DFT results

With r²SCAN-D4//ωB97X-D3(BJ), we obtain for the gas-phase abstraction W((CH3)3CN)2(N(CH3)2)2 + OH → W(CH3C(CH2)(CH3)N)((CH3)3CN)(N(CH3)2)2 + H2O (remark: the same calculation in ωB97M-V missed its lab check on activation energies) an activation enthalpy ΔH‡ at 298 K for the doublet pathway from isolated reactants of -41.9 kJ/mol.